SrZnOSe (space group P63mc), (11-20) surface by r²SCAN -> surface energy 0.7 J/m²
ε-dititanium nitride (space group P4₂/mnm) by r²SCAN -> density 4.95 g/cm³, cohesive energy 6.18 eV/atom, states at Fermi level 0.454 per eV per atom [lab value: density 4.913 g/cm³ (X-ray density)]
B2 RhAl (space group Pm-3m), (221) surface by r²SCAN -> surface energy 2.3 J/m²
hexagonal InLu₃N₂ (space group P6₃/mmc) by r²SCAN -> net magnetic moment 0.0 μB per atom
trigonal SnIn₂₄Si₂₃O₇₂ (space group P312) by HSE06 -> calculated band gap 4.3 eV
orthorhombic Sr₄Ba₃O₇ (space group Immm), (010) slab by r²SCAN -> surface energy 0.5 J/m²
antiperovskite InNi₃N, (100) slab by r²SCAN -> adsorption energy of whole N2 in r2SCAN -0.52 eV
orthorhombic AlTi₂Ge₃ (space group Amm2), (001) slab by r2SCAN+rVV10 -> surface energy 1.4 J/m²
HoCo4Ni (space group P-6m2) by r²SCAN (remark: 4f moments left out) -> largest atomic moment 1.85 μB, magnetisation 0.97 T, size of the spin polarisation at Fermi level 58 %, lead of parallel spins over the best other order 71 meV per magnetic atom
tetragonal Zr₂YN₃ (space group I4/mmm), interstitial beryllium atom (Beᵢ) by r²SCAN -> binding energy of one added Be atom -4.14 eV, volume that one added Be atom takes up 8.3 Å³, change of the cell's net moment with one Be atom added 0.00 μB
cubic Sn₂Na₂Se₃ (space group I2₁3), start: r²SCAN by GW (G₀W₀@r2SCAN) -> calculated band gap 1.5 eV
orthorhombic AlZnSbTe (space group Pmn2₁) by HSE06 -> volume 29 Å³ per atom
rhombohedral Au₃AgS₂ (space group R-3m), (01-12) slab by r²SCAN (remark: may be polar) -> surface energy 0.8 J/m²
tetragonal silver gallium ditelluride (AgGaTe₂) (space group I-42d) by r2SCANh -> net magnetic moment 0.0 μB per atom
hexagonal SnLaNa (space group P6₃/mmc) by HSE06 -> calculated band gap 0.0 eV
stannite copper magnesium tin sulfide, neutral copper-site vacancy (VCu), Cu-rich by r²SCAN -> formation energy 0.8 eV
Ba2MgMoO6 (space group Fm-3m), (110) surface by r²SCAN -> ionization potential 5.6 eV
trigonal CuLuS₂ (space group P3m1) by HSE06 -> calculated band gap 2.4 eV
LaCo10Ga3 (space group Fmm2) by r²SCAN -> density 8.38 g/cm³, energy above competing phases 74 meV/atom, cohesive energy 4.39 eV/atom, states at Fermi level 0.76 per eV per atom
monoclinic Bi₃SbSe₃ (space group P2₁/m) by r2SCAN+rVV10 -> density 7.31 g/cm³, energy above competing phases 80 meV/atom, cohesive energy 2.89 eV/atom
tetragonal Ni₃Co₄ (space group I4/mmm) by r²SCAN -> volume 11 Å³ per atom
NaCl-type strontium monotelluride, (100) slab by the study of adsorption in HSE06 (starting from r2SCAN's structures) -> adsorption energy of H by HSE06 1.79 eV
zinc metagermanate ilmenite, (0001) slab by the study of adsorption in HSE06 (starting from r2SCAN's structures) -> adsorption energy of OH by HSE06 2.35 eV
Hf7Cu10 (space group Cmce), (010) surface by r²SCAN -> surface energy 2.1 J/m²